## a Si dangling bond (backed by three N) with Sb in place of the Si near the interface of Si3N4 on the polar faces of Al0.25Ga0.75N, 5.1 Å into the amorphous Si3N4 from interface 2, the N face, (000-1), of Al0.25Ga0.75N against Si3N4
HISS results
remark: one site in one model; involves a charge at which the stack's own anions bond to each other; its depth differs with its charge; the same calculation in HSE06 missed its lab check
thermodynamic charge transition level ε(+2/0) referenced to the Al₀.₂₅Ga₀.₇₅N valence band maximum: 1.69 eV

## substitutional Ga on the Si site near the interface of SiO₂ on the polar faces of Al₀.₂₅Ga₀.₇₅N, amorphous SiO₂ on Al₀.₂₅Ga₀.₇₅N(0001̄) (N face), interface no. 2, 5.8 Å from the interface into the SiO₂, site with 4 O nearest neighbours
HISS results
remark: one site in one model; a metastable level in HSE06; the same calculation in HSE06 missed its lab check
thermodynamic charge transition level ε(0/-1) referenced to the Al₀.₂₅Ga₀.₇₅N valence band maximum: 1.11 eV

## aluminum vacancy near the Al₂O₃/Al₀.₂₅Ga₀.₇₅N(0001) interface, 3.4 Å into Al₀.₂₅Ga₀.₇₅N from interface 1, Ga-face Al₀.₂₅Ga₀.₇₅N (0001) / Al₂O₃, 4-fold N coordination
r²SCAN results
remark: one site in one model; one charge is only metastable; the defect moves or rebonds away from this site; a broken-symmetry spin state; the same calculation in HSE06 missed its lab check
thermodynamic charge transition level ε(+2/+1) referenced to the Al₀.₂₅Ga₀.₇₅N valence band maximum: -0.18 eV